gas-phase reaction MgCp2(thf) → MgCp2 + THF, thf: tetrahydrofuran by PBE0-D3(BJ) (remark: not checked against measurements) → BDE at 298 K 26.8 kJ/mol, ΔS(298 K, 1 bar) for the reaction 151 J/(mol K)
the gas-phase reaction AsH2(nPr) → AsH2 + nPr by ωB97M-V//PBE0-D3(BJ) → BDE at 298 K 253.6 kJ/mol, Gibbs free energy change of the reaction at 298 K and 1 bar 200 kJ/mol, Gibbs free energy change of the reaction at 500 K and 1 bar 164 kJ/mol, Gibbs free energy change of the reaction at 700 K and 1 bar 127 kJ/mol
gas-phase reaction P(NHMe)3 → P(NHMe)2 + NHMe by PBE0-D3(BJ) (remark: not checked against measurements) → BDE at 298 K 307.0 kJ/mol, ΔS(298 K, 1 bar) for the reaction 189 J/(mol K)
gas-phase reaction SeHPh → SeH + Ph by CCSD(T)//PBE0-D3(BJ) (remark: not checked against measurements) → BDE at 298 K 312.5 kJ/mol
gas-phase reaction TaMe5 → TaMe4 + Me by ωB97M-V//PBE0-D3(BJ) → BDE at 298 K 233.1 kJ/mol, Gibbs free energy change of the reaction at 298 K and 1 bar 178 kJ/mol, Gibbs free energy change of the reaction at 500 K and 1 bar 142 kJ/mol, Gibbs free energy change of the reaction at 700 K and 1 bar 105 kJ/mol
gas-phase reaction ZrCl3(NiPr2) → ZrCl3 + NiPr2 by ωB97M-V//PBE0-D3(BJ) (remark: not checked against measurements) → BDE at 298 K 381.2 kJ/mol, Gibbs free energy change of the reaction at 298 K and 1 bar 323 kJ/mol, Gibbs free energy change of the reaction at 500 K and 1 bar 282 kJ/mol, Gibbs free energy change of the reaction at 700 K and 1 bar 241 kJ/mol
gas-phase reaction MnF3 → MnF2 + F by PBE0-D3(BJ) → BDE at 298 K 303.6 kJ/mol, ΔS(298 K, 1 bar) for the reaction 115 J/(mol K)
gas-phase reaction SiMe3(NHMe) → SiMe3 + NHMe by ωB97M(2)//PBE0-D3(BJ) (remark: not checked against measurements) → BDE at 298 K 429.7 kJ/mol
gas-phase reaction ScCp2(iBu) → ScCp2 + iBu by ωB97M-V//PBE0-D3(BJ) (remark: not checked against measurements) → BDE at 298 K 250.9 kJ/mol, Gibbs free energy change of the reaction at 298 K and 1 bar 182 kJ/mol, Gibbs free energy change of the reaction at 500 K and 1 bar 137 kJ/mol, Gibbs free energy change of the reaction at 700 K and 1 bar 92 kJ/mol
gas-phase reaction Fe(dmae)2 → Fe(dmae) + dmae, dmae: 2-dimethylaminoethoxo by ωB97M-V//PBE0-D3(BJ) (remark: not checked against measurements; the functionals disagree widely; a ground state's spin is unsure) → BDE at 298 K 469.4 kJ/mol, Gibbs free energy change of the reaction at 298 K and 1 bar 406 kJ/mol, Gibbs free energy change of the reaction at 500 K and 1 bar 360 kJ/mol, Gibbs free energy change of the reaction at 700 K and 1 bar 315 kJ/mol
gas-phase reaction AlEt2Cl → AlEt2 + Cl by ωB97M-V//PBE0-D3(BJ) (remark: not checked against measurements) → BDE at 298 K 522.2 kJ/mol, Gibbs free energy change of the reaction at 298 K and 1 bar 483 kJ/mol, Gibbs free energy change of the reaction at 500 K and 1 bar 456 kJ/mol, Gibbs free energy change of the reaction at 700 K and 1 bar 428 kJ/mol
the gas-phase reaction GaMe2(OAc) → GaMe2 + OAc by ωB97M-V//PBE0-D3(BJ) (remark: not checked against measurements) → BDE at 298 K 493.7 kJ/mol, Gibbs free energy change of the reaction at 298 K and 1 bar 437 kJ/mol, Gibbs free energy change of the reaction at 500 K and 1 bar 398 kJ/mol, Gibbs free energy change of the reaction at 700 K and 1 bar 360 kJ/mol
gas-phase reaction Sb(OEt)3 → Sb(OEt)2 + OEt by ωB97M(2)//PBE0-D3(BJ) (remark: not checked against measurements) → BDE at 298 K 327.4 kJ/mol
gas-phase reaction BCl2(NHEt) → BCl2 + NHEt by CCSD(T)//PBE0-D3(BJ) (remark: not checked against measurements) → BDE at 298 K 545.3 kJ/mol
gas-phase reaction Pd(acnac)2 → Pd(acnac) + acnac, acnac: 4-methylamino-3-penten-2-onato by r2SCAN-D4//PBE0-D3(BJ) (remark: not checked against measurements) → BDE at 298 K 372.9 kJ/mol
the gas-phase reaction Sn(tBu)(NMe2)3 → Sn(tBu)(NMe2)2 + NMe2 by CCSD(T)//PBE0-D3(BJ) (remark: not checked against measurements) → BDE at 298 K 249.3 kJ/mol